| formula | theory | interfacial spacing d [Å] |
|---|---|---|
| Nb(110) on tetragonal zirconia-type HfO2(001) | r2SCAN+rVV10 | 1.44 |
| Cr(110) on SrF2(110) (fluorite structure) | r2SCAN+rVV10 | 2.35 |
| Pt(111) on LiCl(001) (rock salt structure) | r2SCAN+rVV10 | 2.69 |
| Ag(111) on Sb2O3(100) | r2SCAN+rVV10 | 2.65 |
| CoAl(110) on polar orthorhombic hafnia-type HfO2(100) | r2SCAN+rVV10 | 1.46 |
| Os(0001) on CaF2(110) | r2SCAN+rVV10 | 2.22 |
| Co(0001) on YAlO3(100) | r2SCAN+rVV10 | 1.84 |
| Au(111) on corundum-type Ga2O3(01−12) | r2SCAN+rVV10 | 2.22 |
| Sb(0001) on rutile-type TiO2(100) | r2SCAN+rVV10 | 2.89 |
| Pd(111) on ZnF2(100) | r2SCAN+rVV10 | 2.15 |
| W(110) on ScPO4(100) | r2SCAN+rVV10 | 2.09 |
| Ta(110) on Pd2Si(10−11) | r2SCAN+rVV10 | 1.85 |